DFT results

When triethylaluminium adsorbed on a full inhibitor layer of (dimethylamino)trimethylsilane (bound by SiMe3(NMe2) + H* → SiC3H9* + C2H7N; 0.7 per nm²) on methylated amorphous SiO2 (a model of SiOCH), with 2.8 Si-CH3 and 1.4 OH per nm² (1.45 nm² cell) is calculated with optB88-vdW//r2SCAN+rVV10 (remark: not checked against measurements; one patch of a glass that a learned potential made; the slab may have a lower form), the energy of molecular adsorption, with negative values meaning bound is -0.92 eV.